{"formula": "Cu2RhTi2Al", "sg": "I4/mmm", "xc": "MACE-MPA-0 (machine-learned potential)", "polycrystalline shear modulus in the Voigt-Reuss-Hill approximation [GPa]": 48.06, "polycrystalline Young's modulus (Hill) [GPa]": 129.6, "highest Γ-point phonon frequency of the simulation cell [cm-1]": 288.4, "Poisson's ratio (Voigt–Reuss–Hill average)": 0.348, "longitudinal acoustic velocity (polycrystalline average) [km s⁻¹]": 5.483, "polycrystalline shear wave velocity [km s⁻¹]": 2.648}
{"formula": "Cu4AlInS6", "sg": "Cm", "xc": "PET-OMat-S (machine-learned potential)", "polycrystalline shear modulus in the Voigt-Reuss-Hill approximation [GPa]": 23.21, "polycrystalline Young's modulus (Hill) [GPa]": 62.98, "highest Γ-point phonon frequency of the simulation cell [cm-1]": 410.2, "energy of mixing ΔE_mix (reference states: Cu2AlS3 and Cu2InS3, both in space group Imm2) [meV per atom]": 3.995, "Poisson's ratio (Voigt–Reuss–Hill average)": 0.357, "longitudinal acoustic velocity (polycrystalline average) [km s⁻¹]": 4.978}
{"formula": "tetragonal GaZn3Ca", "sg": "I4mm", "xc": "MACE-MPA-0 (machine-learned potential)", "polycrystalline shear modulus in the Voigt-Reuss-Hill approximation [GPa]": 21.65, "polycrystalline Young's modulus (Hill) [GPa]": 56.49, "single-crystal elastic constant C11 [GPa]": 70.72, "single-crystal elastic constant C12 [GPa]": 28.11, "single-crystal elastic constant C13 [GPa]": 41.09, "single-crystal elastic constant C33 [GPa]": 74.63}
{"formula": "trigonal Zn2Ba2O2SeTe", "sg": "P3m1", "xc": "SevenNet-l3i5 (machine-learned potential)", "polycrystalline shear modulus in the Voigt-Reuss-Hill approximation [GPa]": 20.59, "polycrystalline Young's modulus (Hill) [GPa]": 53.52, "single-crystal elastic constant C11 [GPa]": 75.76, "single-crystal elastic constant C12 [GPa]": 34.97, "single-crystal elastic constant C13 [GPa]": 28.45, "single-crystal elastic constant C33 [GPa]": 67.08}
{"formula": "RuPdGeSi", "sg": "Pmn21", "xc": "SevenNet-l3i5 (machine-learned potential)", "polycrystalline shear modulus in the Voigt-Reuss-Hill approximation [GPa]": 49.99, "polycrystalline Young's modulus (Hill) [GPa]": 135.9, "Poisson's ratio (Voigt–Reuss–Hill average)": 0.359, "longitudinal acoustic velocity (polycrystalline average) [km s⁻¹]": 5.172, "polycrystalline shear wave velocity [km s⁻¹]": 2.426, "Debye temperature from elastic constants [K]": 329.2}
{"formula": "monoclinic In3Ag7", "sg": "C2/m", "xc": "PET-OMat-S (machine-learned potential)", "polycrystalline shear modulus in the Voigt-Reuss-Hill approximation [GPa]": 15.45, "polycrystalline Young's modulus (Hill) [GPa]": 43.15, "Poisson's ratio (Voigt–Reuss–Hill average)": 0.396, "longitudinal acoustic velocity (polycrystalline average) [km s⁻¹]": 3.089, "polycrystalline shear wave velocity [km s⁻¹]": 1.281, "Debye temperature from elastic constants [K]": 160.6}
{"formula": "rhombohedral Ag3CuZn4", "sg": "R-3m", "xc": "SevenNet-0 (machine-learned potential)", "polycrystalline shear modulus in the Voigt-Reuss-Hill approximation [GPa]": 11.65, "polycrystalline Young's modulus (Hill) [GPa]": 33.48, "highest Γ-point phonon frequency of the simulation cell [cm-1]": 192.5, "energy of mixing ΔE_mix (reference states: ZnAg and ZnCu, both in space group Fd-3m) [meV per atom]": 12.21, "Poisson's ratio (Voigt–Reuss–Hill average)": 0.436, "longitudinal acoustic velocity (polycrystalline average) [km s⁻¹]": 3.469}
{"formula": "monoclinic RuLa2Ca", "sg": "C2/m", "xc": "PET-MAD-S 1.6 (machine-learned potential)", "polycrystalline shear modulus in the Voigt-Reuss-Hill approximation [GPa]": 12.65, "polycrystalline Young's modulus (Hill) [GPa]": 32.79, "Poisson's ratio (Voigt–Reuss–Hill average)": 0.296, "longitudinal acoustic velocity (polycrystalline average) [km s⁻¹]": 2.814, "polycrystalline shear wave velocity [km s⁻¹]": 1.514, "Debye temperature from elastic constants [K]": 159.3}
{"formula": "cubic Cs2OsCl6 (caesium hexachloroosmate(IV))", "sg": "Fm-3m", "xc": "MACE-MPA-0 (machine-learned potential)", "polycrystalline shear modulus in the Voigt-Reuss-Hill approximation [GPa]": 4.15, "polycrystalline Young's modulus (Hill) [GPa]": 10.55, "single-crystal elastic constant C11 [GPa]": 13.46, "single-crystal elastic constant C12 [GPa]": 4.76, "single-crystal elastic constant C44 [GPa]": 4.03, "Poisson's ratio (Voigt–Reuss–Hill average)": 0.270}
{"formula": "monoclinic GaAgSe2O8", "sg": "C2/m", "xc": "PBEsol", "polycrystalline shear modulus in the Voigt-Reuss-Hill approximation [GPa]": 23.93, "polycrystalline Young's modulus (Hill) [GPa]": 60.96, "Poisson's ratio (Voigt–Reuss–Hill average)": 0.274, "longitudinal acoustic velocity (polycrystalline average) [km s⁻¹]": 4.014, "polycrystalline shear wave velocity [km s⁻¹]": 2.240, "Debye temperature from elastic constants [K]": 312.2}
{"formula": "orthorhombic AlTi3O", "sg": "Cmcm", "xc": "SevenNet-0 (machine-learned potential)", "polycrystalline shear modulus in the Voigt-Reuss-Hill approximation [GPa]": 38.72, "polycrystalline Young's modulus (Hill) [GPa]": 105.0, "highest Γ-point phonon frequency of the simulation cell [cm-1]": 393.1, "Poisson's ratio (Voigt–Reuss–Hill average)": 0.356, "longitudinal acoustic velocity (polycrystalline average) [km s⁻¹]": 6.260, "polycrystalline shear wave velocity [km s⁻¹]": 2.961}
{"formula": "ScTi4Rh5", "sg": "P4/mmm", "xc": "PET-MAD-S 1.6 (machine-learned potential)", "polycrystalline shear modulus in the Voigt-Reuss-Hill approximation [GPa]": 41.74, "polycrystalline Young's modulus (Hill) [GPa]": 114.9, "single-crystal elastic constant C11 [GPa]": 201.9, "single-crystal elastic constant C12 [GPa]": 126.8, "single-crystal elastic constant C13 [GPa]": 136.3, "single-crystal elastic constant C33 [GPa]": 193.3}
{"formula": "orthorhombic Sr3PSb", "sg": "Pmmn", "xc": "PET-MAD-S 1.6+D3(BJ) (machine-learned potential)", "polycrystalline shear modulus in the Voigt-Reuss-Hill approximation [GPa]": 24.42, "polycrystalline Young's modulus (Hill) [GPa]": 60.28, "highest Γ-point phonon frequency of the simulation cell [cm-1]": 234.3, "Poisson's ratio (Voigt–Reuss–Hill average)": 0.234, "longitudinal acoustic velocity (polycrystalline average) [km s⁻¹]": 4.142, "polycrystalline shear wave velocity [km s⁻¹]": 2.440}
{"formula": "Mn3Ir3Co3PbSi2", "sg": "Imm2", "xc": "MACE-MPA-0 (machine-learned potential)", "polycrystalline shear modulus in the Voigt-Reuss-Hill approximation [GPa]": 62.63, "polycrystalline Young's modulus (Hill) [GPa]": 169.8, "Poisson's ratio (Voigt–Reuss–Hill average)": 0.356, "longitudinal acoustic velocity (polycrystalline average) [km s⁻¹]": 4.819, "polycrystalline shear wave velocity [km s⁻¹]": 2.281, "Debye temperature from elastic constants [K]": 320.2}
{"formula": "monoclinic SnGeSi4N8", "sg": "Pm", "xc": "MACE-MPA-0 (machine-learned potential)", "polycrystalline shear modulus in the Voigt-Reuss-Hill approximation [GPa]": 76.21, "polycrystalline Young's modulus (Hill) [GPa]": 200.7, "highest Γ-point phonon frequency of the simulation cell [cm-1]": 971.3, "energy of mixing ΔE_mix (reference states: GeSi2N4 and SnSi2N4, both in space group P21/m) [meV per atom]": 23.81, "Poisson's ratio (Voigt–Reuss–Hill average)": 0.317, "hardness (Vickers, empirical estimate) [GPa]": 11.51}
{"formula": "Pd2AgGa", "sg": "P4/mmm", "xc": "PET-OMat-S (machine-learned potential)", "polycrystalline shear modulus in the Voigt-Reuss-Hill approximation [GPa]": 40.59, "polycrystalline Young's modulus (Hill) [GPa]": 109.7, "single-crystal elastic constant C11 [GPa]": 171.0, "single-crystal elastic constant C12 [GPa]": 91.12, "single-crystal elastic constant C13 [GPa]": 106.9, "single-crystal elastic constant C33 [GPa]": 150.3}